| Compound | Space group | Case | Theory | Remark | Result |
|---|---|---|---|---|---|
| chlorine substituting for oxygen in amorphous indium gallium zinc oxide (In:Ga:Zn = 1:3:2) | - | - | HSE06 (relaxed in HSE06) | a learned potential made the glass; not checked against measurements | O vacancy filling energy standard deviation across sites (½Cl2 as the source, initial charge 0, final charge +1, Fermi energy at the CBM) 0.48 eV; O vacancy filling energy standard deviation across sites (½Cl2 as the source, initial charge +2, final charge +1, Fermi energy at the CBM) 0.61 eV |
| the gas-phase ion-pair formation e⁻ + Mo(CO)5(OH2) → Mo(CO)4(OH2)⁻ + CO⁺ + e⁻ | - | - | r²SCAN-D4//ωB97X-D3(BJ) | not checked against measurements | thermodynamic threshold (T = 0 K) 14.06 eV |
| the reactant complex of the gas-phase oxidative addition Ru(chd)(CO)2 + SiH2Cl2 → RuH(SiHCl2)(chd)(CO)2 | - | singlet; chd: 1,3-cyclohexadiene | PW6B95-D3(BJ)//ωB97X-D3(BJ) | not checked against measurements | enthalpy minus the summed enthalpies of the isolated reactants, all at 298 K -49.9 kJ mol⁻¹ |
| In-doped wurtzite Al0.67Sc0.33N with In on 2.08% of cation sites | - | stress-free, one quasi-random Al31Sc16InN48 cell | HSE | - | static dielectric constant in the c-plane, strain-clamped 9.30; low-frequency dielectric constant for E ∥ c, clamped cell 12.75 |
| Ba + La system (two neutral atoms in free space) | - | lowest electronic state found, relative to the separate atoms | scalar-relativistic Hartree-Fock | not checked against measurements | pair potential V(r) at r = 1.4 Å 96.53 eV; pair potential V(r) at r = 1.5 Å 69.37 eV; pair potential V(r) at r = 1.6 Å 49.64 eV; pair potential V(r) at r = 1.8 Å 25.70 eV; pair potential V(r) at r = 2 Å 13.20 eV; pair potential V(r) at r = 2.2 Å 6.778 eV |
| Ru | P63/mmc | F migration by the interstitial mechanism, in the fastest direction, along [001], under 1 bar each of HF and H2, as if the solution stayed dilute and no compound formed | RPBE + harmonic transition-state theory on rescaled r²SCAN geometries and vibrations | not checked against measurements; reaching this path from the most stable site may cost more | common logarithm of the permeability coefficient in atoms per metre per second at 100 °C -73.6; common logarithm of the permeability coefficient in atoms per metre per second at 400 °C -33.1; common logarithm of the permeability coefficient in atoms per metre per second at 800 °C -14.2 |
| substitutional Ta at the Mo site 5.0 Å below the Si-terminated (112) surface of tetragonal MoSi2 | - | - | r²SCAN+rVV10 on rescaled rev-vdW-DF2 geometries | the same calculation in rev-vdW-DF2 missed its lab check on pure metals | Ta_Mo defect formation energy with chemical potentials from solid Ta and solid Mo 0.58 eV |
| anatase TiO2 (112) (bulk I41/amd, free-standing slab, 6 cation layers) | - | with 4 H2O taken up on each face per 29 Å² cell | r²SCAN+rVV10 | not checked against measurements | cation interlayer distance d_1,2, counted from the surface and averaged over the two sides of the slab 2.315 Å; cation interlayer distance d_2,3, counted from the surface and averaged over the two sides of the slab 2.335 Å; cation interlayer distance d_3,4, counted from the surface and averaged over the two sides of the slab 2.325 Å |
| bare amorphous InGaZnO4 | - | surface Zn atom (bonded to 3 O, and to O of the adsorbate; 1.8 Å below the adsorbate-free surface's top heavy atom) beside intact adsorbed dicobalt hexacarbonyl tert-butylacetylene, coverage 0.86 per nm² | r²SCAN ΔSCF on r²SCAN+rVV10 geometries | its lab check passed, but had no case like this; one small patch, and a learned potential made the glass | XPS chemical shift of Zn 2p3/2 from the substrate component 0.60 eV; Zn 2p3/2 BE shift from the substrate line (initial-state part only) 0.56 eV; final-state term of ΔEB(Zn 2p3/2) relative to the substrate peak 0.04 eV |
| gaseous WFCl5 | - | name: pentachlorofluorotungsten | ωB97X-D3(BJ) | - | max. bond angle Cl-W-F 180 degrees |
| pristine rhodium (111) substrate | - | surface Rh atom (bonded to H and 9 Rh; level with the adsorbate-free surface's top heavy atom; one of 2 alike) beside reacted SiH2I2 (split into SiH (on Rh), H (on Rh) and 2 × I (on Rh)), coverage 1.01 per nm² | r²SCAN ΔSCF on r²SCAN+rVV10 geometries | its lab check passed, but had no case like this; other products may be lower | binding energy Eb of the rhodium 3d5/2 level with respect to the Fermi energy after calibration to one experimental line 306.73 eV; XPS chemical shift of Rh 3d5/2 from the substrate component -0.49 eV; Rh 3d5/2 BE shift from the substrate line (initial-state part only) -0.54 eV; final-state term of ΔEB(Rh 3d5/2) relative to the substrate peak 0.05 eV |
| amorphous 3:1:1 indium-gallium-zinc oxide | - | O atom (neighbours Zn at 1.91 Å (which has 4 O), Zn at 2.03 Å (5 O), In at 2.16 Å (6 O), Zn at 2.28 Å (5 O)), defect-free, quenched sample 1, 1 eV broadening, energy scale calibrated to ZnO's measured peak | r²SCAN with a full core hole | not checked against measurements; a learned potential made the glass | O K-edge absorption cross section at the 1st of 5 peaks 1.06 Mb; X-ray absorption cross-section σ at the 2nd of 5 O K-edge peaks 0.82 Mb; O K-edge XAS peak height (absolute cross section, 3rd of 5 peaks) 0.49 Mb; oxygen K-edge X-ray absorption cross section at peak 4 of 5 0.46 Mb; oxygen K-edge X-ray absorption cross section at peak 5 of 5 0.40 Mb |
| low-k organosilicate glass (SiCOH) with a 2:3 CH3:Si ratio (Si27C18O45H54 supercell) | - | reaction Si-O + H2S → Si-SH + H-O of one molecule with one Si-O bond, at one 1.63 Å bond picked for a low transition state, with the attacked Si bonded to 3 O and 1 C, and the leaving O to 2 Si at an angle of 140° to the bond | r²SCAN+rVV10 | the glass is a bond-switching model | zero-point energy correction to the pre-reaction complex energy (relative to the free gas and the empty glass) 0.05 eV; zero-point vibrational energy correction to the reaction energy (isolated molecule and bare glass as reactants) 0.12 eV |
| decomposition of adsorbed CH3NH2 to adsorbed CH3NH and adsorbed H on the nitrogen-terminated (10-11) face of ε-TaN | - | - | r²SCAN+rVV10//rev-vdW-DF2 | the same calculation in rev-vdW-DF2 missed its lab check | energy barrier for the surface reaction from the adsorbed initial state 0.87 eV; transition-state energy referenced to the vapor-phase reactant -1.17 eV |
| bixbyite In2O3 | Ia-3 | Ag on In's site, on the 24d site with 6 O neighbours at a mean 2.19 Å | r²SCAN | the spin is unsure | unpaired electron number in the q = +2 state 0.0; unpaired electron number in the q = +1 state 1; unpaired electron number in the q = 0 state 0.0; unpaired electron number in the q = -1 state 1; local magnetic moment on the Ag atom in charge state +1, within its PAW sphere 0.24 μB; local magnetic moment on the Ag atom in charge state -1, within its PAW sphere 0.46 μB |
| Gd-doped wurtzite AlN with Gd on 33.3% of cation sites | - | (0001) film at +1% biaxial strain, one quasi-random Al32Gd16N48 cell | r²SCAN+rVV10 | not checked against measurements | a lattice parameter 3.383 Å; cell length c 5.184 Å |
| one Sb atom on free-standing monolayer h-BN with a 21.8° tilt boundary of pentagons and heptagons, with N-N bonds | - | where it lands from above | r²SCAN+rVV10 | this method missed its lab check | height relative to the layer mid-plane (negative below) 2.17 Å |
| interstitial H in amorphous In-Ga oxide (In:Ga = 3:1) | - | 180-atom sample no. 2 | HISS | a learned potential made the glass; not checked against measurements | conduction band minimum minus the (+1/-1) transition level from the lowest formation energy over sites in each charge state (only the hydride included for -1) -0.72 eV; defect level +1/-1 below EC (positive = below the CBM), with each charge state at its minimum-energy site -0.47 eV |
| a shorted capacitor of polar (Pca21) Hf0.5Zr0.5O2 (111) between Ru(0001) electrodes | - | 6 cation planes thick, ordered alloy, hcp Ru strained to fit the film, abrupt single-domain model, polarization counted from cubic fluorite, with 1/2 O removed for each outermost cation at its top interface, at the top electrode | LDA on r²SCAN+rVV10 geometries | the same calculation in r2SCAN+rVV10 missed its lab check; includes any change in the interface's bonding | switching-induced shift of the electron injection barrier (P away from minus toward the electrode) 0.01 eV |
| hexagonal Co | No. 194 | freestanding [0001]-oriented nanowire, 0.45 nm in diameter,, 6 atoms per repeat, 300 K, current along the wire | r²SCAN on rescaled PBEsol geometries | not checked against measurements; a lower magnetic state may have been missed | conductance in the ballistic limit 3.02 G₀; ballistic conductance per unit area 1.47 ×10¹⁵ S/m²; (G_bal/A)/(G_bal/A)_bulk 1.08; ratio of electrical conductivity to that of the bulk for a common constant relaxation time 1.69; relative contribution of the majority spin channel to the total ballistic conductance 50 % |
| amorphous 4:2:3 indium-gallium-zinc oxide | - | In atom (bonded to 6 O; 3.22 Å from the defect) at an O vacancy holding one H (charge +1; as H on metal; the missing O was bonded to 3 In; nearest metals In at 2.0 Å, In at 2.2 Å, In at 2.2 Å, Ga at 3.0 Å and Zn at 3.1 Å) | r²SCAN | not checked against measurements; a learned potential made the glass; without the cell's charged background, about 0.2 eV higher per unit of positive charge; with the core hole its sign may differ | initial-state ΔBE(In 1s) vs. the In mean in the defect-free film -0.11 eV; initial-state indium 1s core-electron binding energy minus that of the same atom without the defect 0.05 eV |
| clean (111) surface of copper | - | reaction [C6H13S]* + Ru(tmm)(CO)3 → [C6H13S]Ru(tmm)(CO)2* + CO (Ru(tmm)(CO)3 = tricarbonyl(trimethylenemethane)ruthenium) at a full inhibitor layer of hexanethiol (bound by HexSH → C6H13S* + ½ H2; 6.1 per nm²), 1.48 nm² cell, gas at 10 Pa | transition-state theory on rev-vdW-DF2//r²SCAN+rVV10 | not checked against measurements; a structure isn't fully relaxed; from a constrained structure, not a true saddle; its electronic state is in doubt; the final products' energy is unknown; with estimated vibrations | log10 of the net rate per site in s⁻¹ at 150 °C, ignoring competing reactions -112.3; log10 of the net rate per site in s⁻¹ at 250 °C, ignoring competing reactions -90.9; log10 of the net rate per site in s⁻¹ at 350 °C, ignoring competing reactions -76.4 |
| SiHF3 on Ni-terminated delta-Ni2Si(100) (axes b < a < c) | - | - | RPBE//rev-vdW-DF2 | the same calculation in rev-vdW-DF2 missed its lab check; some starts fell apart, so it may be short-lived | adsorption energy (negative values indicate binding) -0.42 eV; E_f [HF(g)/SiH4(g)/H2(g) reference] -3.94 eV |
| bare α-Al2O3(0001) | - | ordered monolayer of the phosphonic acid C6H6F9O3P (R-PO(OH)2 → RPO3H* + H*, R = 1H,1H,2H,2H-perfluorohexyl, H* on a surface anion), 2.56 molecules per nm², 1 per cell | BEEF-vdW on rev-vdW-DF2 geometries | this kind of calculation missed its lab check; such changes were mostly too negative; protons moved, so the layer isn't quite the equation's product; includes a rearrangement of the surface | change in work function after coating, taken as the vacuum-level step with band bending neglected 0.57 eV |
| In-Ga-O in the amorphous phase (In:Ga at. ratio 1:2) | - | In atom (neighbours O at 2.10, 2.15, 2.15, 2.16 and 2.28 Å; nearest metal Ga at 3.01 Å; 2.02 Å from the defect) at an O vacancy (charge +1; the missing O was bonded to 2 In and 2 Ga; nearest metals Ga at 1.7 Å, In at 2.0 Å, In at 2.4 Å, Ga at 2.5 Å and Ga at 3.4 Å) | HSE06 on r²SCAN geometries | not checked against measurements; a learned potential made the glass; this method's Ga and In couplings were 30 to 70% too small in two measured radicals; the isotropic part lacks core polarization; this form is never the stable one in HSE06 | ¹¹⁵In isotropic hyperfine coupling constant 1196 MHz; principal hyperfine parameter Aii of ¹¹⁵In (smallest in magnitude) 1137 MHz; ¹¹⁵In hyperfine interaction along the principal axis of second-strongest coupling 1141 MHz; ¹¹⁵In hyperfine coupling tensor principal component (largest in magnitude) 1310 MHz |
| a single Si adatom on Ag(111) | - | - | transition-state theory on PBEsol with r²SCAN+rVV10's prefactor | the same calculation in r2SCAN+rVV10 missed its lab check on barriers; the prefactor is assumed, and may be tenfold off | exchange rate per path with a surface atom at 25 °C 17 s⁻¹; exchange rate per path with a surface atom at 100 °C 3200 s⁻¹; exchange rate per path with a surface atom at 250 °C 1.2e+06 s⁻¹; exchange rate per path with a surface atom at 400 °C 3.4e+07 s⁻¹ |
| gaseous GeH3(NEtMe) | - | name: (ethylmethylamino)germane | ωB97X-D3(BJ) | - | ZPE 3.670 eV |
| [Zr(O2)(H2O)6]2+ in water | - | dodecahedral, singlet, ligand bound by 2 O; ligand, in any protonation state: peroxide | B3LYP-D4/C-PCM with 12 explicit outer waters | - | average distance from zirconium to the oxygen donor atoms of the ligand 2.050 Å; mean Zr–O(water) bond distance 2.271 Å; number of solute–outer water hydrogen bonds with the solute as donor 11; number of H-bonds accepted by the solute from the outer waters 3 |
| W on Ga's site with added H near the interface of amorphous HfO2 on amorphous InGaZnO4 | - | 2.8 Å into the amorphous InGaZnO4 from interface 1 | r²SCAN | one site in one model; this method missed its lab check | d(O-H), q = +4 1.003 Å; harmonic ν(O-H) at charge state +4 2974 cm⁻¹; harmonic O–deuterium stretch wavenumber, q = +4 2165 cm⁻¹ |
| hydroxylated monoclinic ZrO2(001), with 7.5 bridging OH per nm² | - | etch step *Zr + *OH + HCl(g) → *Zr-Cl + H2O(g) (HCl turning OH into H2O), 1.07 nm² cell | RPBE//r²SCAN+rVV10 | not checked against measurements; a better way to the gas may need less; no saddle was found; the barrier from the intact adsorbed state is unknown | overall activation energy (maximum energy rise from any state to any later state, desorption included) 0.27 eV |
| antiparallel bilayer of ZrSe2 with its upper layer shifted 1/6 of the cell's long diagonal from AbC CbA stacking | - | at -2% biaxial strain, sites lettered from the bottom, anions in capitals, AbC AcB is at 1/3 | r²SCAN+rVV10 | not checked against measurements | ΔE vs. AbC AcB stacking 40.91 meV per unit cell; perpendicular distance between facing atomic planes of neighbouring layers 3.444 Å; potential step (top vacuum minus bottom vacuum) 17.1 mV |
| amorphous In-Ga-Zn oxide (In:Ga:Zn = 5:1:6) | - | 36 Zn atoms, defect-free, quenched sample 1 | r²SCAN | such values missed their lab check; a learned potential made the glass | absolute zinc-67 quadrupolar coupling C_Q averaged over all zinc atoms 20.4 MHz; mean absolute ⁶⁷Zn C_Q of the 23 ZnO4 sites 19.0 MHz; mean absolute ⁶⁷Zn C_Q of the 11 ZnO5 sites 17.9 MHz |